Pb5SSe4 in I4/mmm, #139 by WC (remark: doubtful: the gap is so narrow that the bands may be inverted) → mh* (harmonic average over directions) 0.114 m_e
SbPO4 in Cmcm by DFT (r2SCAN) (remark: doubtful) → mh* (harmonic average over directions) 0.682 m_e